DFT results

(Mg, Hf)-codoped w-GaN with Mg on 8.33% and Hf on 8.33% of cation sites, (0001) film, biaxial strain ε = +2%, one quasi-random cation arrangement in a Ga40Mg4Hf4N48 cell
functional: r2SCAN+rVV10
average bond length of Hf: 2.057 Å

tetragonal P42/nmc HfO2 with Sc substituting 6.25% of the cation sites and charge-compensating vacancies on 1.56% of the O sites, lattice-matched to the polar phase's (111) plane under +1% biaxial strain, own minimum-energy orientation, cation disorder from a single Hf30Sc2O63 SQS
functional: r2SCAN+rVV10
remark: the tetragonal cell is distorted, and is tetragonal only on average
average bond length of Hf: 2.129 Å